Calculations on a neutral vacancy on the oxygen sublattice in monoclinic Na4B2O5 in C2/c (lattice site 4e, (x, y, z) = (0, 0.43, 0.25), at the O-rich chemical potential) with DFT-r2SCAN yield an E_form of 6.10 eV.
Calculations on orthorhombic Ir5Sr2B4 (010) in Fmmm (terminated by half a layer of Sr2Ir, with 2 B beneath) with DFT-r2SCAN yield a γ_surf of 1.55 J m⁻².
With DFT-r2SCAN, we obtain for a neutral vacancy on the arsenic sublattice in monoclinic MgSiAsP in Cc (arsenic-rich environment) an E_form of 3.14 eV.
Calculations on a random mixed crystal of CaxSr1−xSnO3 (x = 0.25) in Pnma with DFT-HSE06 yield a theoretical Eg^SOC of 3.67 eV, a theoretical lowest direct bandgap of 3.74 eV and a theoretical band-gap bowing of 0.15 eV.